When silicon(311) surface (Fd-3m, #227) (one face of a slab cut with steps, 18.0 Å thick, lateral cell 7.69 by 13.33 Å, included angle 73°, Si lying 0.60 Å under that face's outermost atom) is calculated with r2SCAN, the QTAIM atomic charge is -0.03 e and the nearest-neighbor Si-Si distance is 2.281 angstrom.